Calculated properties

* alpha-sodium ferrite, element: Fe: PBEsol+U+V (U and V by linear response) E$_{g}$ (PBEsol+U+V) 2.17 eV